| Formula | Space group | Theory | Mass density [g/cm³] | Decomposition energy (negative if stable) [meV per atom] | Cohesion energy [eV per atom] | DOS at EF [per eV per atom] |
|---|---|---|---|---|---|---|
| MgNi2Ge2 | I4/mmm | r2SCAN | 6.32 | 105 | 3.97 | 0.52 |